Computed values

- Zn<sub>3</sub>SeS<sub>2</sub> in Cmc2<sub>1</sub>: r2SCAN total magnetic moment per atom 0.00 μ_B/atom
- KBaSb in P63/mmc: r2SCAN+rVV10 total magnetic moment per atom 0.00 μ_B/atom
- Rb3LiBr4 in P4/nmm: r2SCAN+rVV10 total magnetic moment per atom 0.00 μ_B/atom
- InTeI in Pmmn: optB86b-vdW total magnetic moment per atom 0.00 μ_B/atom
- Ti<sub>4</sub>AlSiN<sub>2</sub> in Amm2: r2SCAN (remark: the magnetic order is undecided) total magnetic moment per atom 0.00 μ_B/atom
- LiIn<sub>2</sub> in Immm: r2SCAN total magnetic moment per atom 0.00 μ_B/atom
- K<sub>2</sub>MgH<sub>4</sub> in I4/mmm: r2SCAN+rVV10 total magnetic moment per atom 0.00 μ_B/atom
- Th<sub>3</sub>SnO<sub>8</sub> in P2/c: r2SCAN total magnetic moment per atom 0.00 μ_B/atom
- Ga4TiO8 in C2/m: r2SCAN total magnetic moment per atom 0.00 μ_B/atom
- WOs<sub>3</sub>B<sub>8</sub> in P6<sub>3</sub>/mmc: r2SCAN total magnetic moment per atom 0.00 μ_B/atom
- Zn<sub>3</sub>MnO<sub>4</sub> in I-42m: r2SCAN+U total magnetic moment per atom 0.00 μ_B/atom
- Ga<sub>2</sub>Al<sub>2</sub>Hf<sub>3</sub>Sn<sub>2</sub>O<sub>16</sub> in C2/m: PBEsol total magnetic moment per atom 0.00 μ_B/atom
- Pt<sub>2</sub>Se<sub>3</sub> in R-3m: r2SCAN+rVV10 total magnetic moment per atom 0.00 μ_B/atom
- Ti<sub>5</sub>Pt<sub>5</sub>GaGe<sub>2</sub>Si<sub>2</sub> in I-4m2: r2SCAN total magnetic moment per atom 0.00 μ_B/atom
- (H3O)2TeCl6 in R-3: r2SCAN total magnetic moment per atom 0.00 μ_B/atom
- double perovskite Ca<sub>3</sub>WO<sub>6</sub>: r2SCANh total magnetic moment per atom 0.00 μ_B/atom
- Sc<sub>2</sub>TcAu in P4/mmm: r2SCAN total magnetic moment per atom 0.00 μ_B/atom
- Sc<sub>2</sub>TcNi in Fm-3m: r2SCAN+rVV10 total magnetic moment per atom 0.00 μ_B/atom
- PbSiF6 in R-3m: r2SCAN+rVV10 total magnetic moment per atom 0.00 μ_B/atom
- PbPoO<sub>3</sub> in Cc: r2SCAN+rVV10 total magnetic moment per atom 0.00 μ_B/atom
- KLaTe<sub>2</sub> in R-3m: r2SCAN+rVV10 total magnetic moment per atom 0.00 μ_B/atom
- HfAl<sub>4</sub>C<sub>4</sub> in R-3m: r2SCAN total magnetic moment per atom 0.00 μ_B/atom
- K<sub>6</sub>NiC<sub>8</sub> in I4/mmm: r2SCAN+rVV10 total magnetic moment per atom 0.00 μ_B/atom
- CuPtO2 in Pmna: r2SCAN+rVV10 total magnetic moment per atom 0.00 μ_B/atom
- CaMgAu<sub>4</sub>O<sub>8</sub> in I-4: r2SCAN total magnetic moment per atom 0.00 μ_B/atom
- TlBaMg<sub>3</sub>V<sub>3</sub>O<sub>12</sub> in C2/c: r2SCAN total magnetic moment per atom 0.00 μ_B/atom
- HgSnS in P21/m: r2SCAN+rVV10 total magnetic moment per atom 0.00 μ_B/atom
- TeO<sub>2</sub> in Fm-3m: r2SCAN total magnetic moment per atom 0.00 μ_B/atom
- HfTa<sub>3</sub>V<sub>6</sub>Si<sub>2</sub> in P3m1: PBEsol total magnetic moment per atom 0.00 μ_B/atom
- orthorhombic NiGe in Pnma: r2SCAN total magnetic moment per atom 0.00 μ_B/atom
- Nb2S in P4/nmm: rev-vdW-DF2 total magnetic moment per atom 0.00 μ_B/atom
- SrCaSe<sub>2</sub> in R-3m: r2SCAN+rVV10 total magnetic moment per atom 0.00 μ_B/atom